According to GGA-PBEsol, BaSi6N8 [Imm2] has a hole effective mass mh* harmonically averaged over directions of 1.758 m_0.
According to MACE-MPA-0 (machine-learned potential), ScPb2TaO6 [Pmm2, orthorhombic] (+1% [001] uniaxial strain) has a total energy per atom referenced to zero strain of 0.277 meV/atom and an axial stress under uniaxial loading (tensile positive) of 0.589 GPa.
According to LDA, Pb3HfNb2O9 [Cmmm, orthorhombic] (keeping the Pb3HfTi2O9 lattice) has an average DOS within approximately ±0.4 eV of the Fermi level of 0.286 states/eV per atom.
At the EAM (force field) level, CoPd [P3m1, trigonal] shows an atomic volume of 13.2 Å³ per atom.